amorphous SiO2 with 4.1 OH per nm², band of the Si-O stretch of OH bonded to Si (mixed with the motion of the slab's own bonds; the lower in wavenumber of 2 such; 2 modes per cell) at the reacting site after the step O-H* + O-HfCl3* → (O)2HfCl2* + HCl (earlier: HfCl4 binds at O-H and loses Cl as HCl), 1.5 nm² cell by DFT-PBEsol (remark: one small patch, and a learned potential made the glass; the product may have lower forms) -> average interatomic distance in the bonds that stretch 1.627 Å
clean Si(111)-2×2 with adatoms, band of the symmetric B-H stretch of BH3 bonded to Si (one mode per cell) at the reacting site after the step B2H6(g) → BH3* + BH3(g) (at an adatom and the nearest rest atom (bare Si and bare Si)), 1.5 nm² cell by DFT-PBEsol (remark: the product may have lower forms) -> average interatomic distance in the bonds that stretch 1.225 Å